We ran r²SCAN on tetragonal Co3YPu4 in I4/mcm (remark: doubtful) and found that its computed energy gap is 0.0 eV.
When tetragonal ordered TiTaTe0.25Se0.75 in I4mm is calculated with HSEsol, the computed energy gap is 0.0 eV.
When trigonal Ti2VSi3C6 in P3m1 (-2% uniaxial strain along [11-20]) is calculated with GGA-PBEsol, the computed energy gap is 0.0 eV.
When monoclinic C8H18N2O4 in C2/m is calculated with HISS, the computed energy gap is 7.7 eV.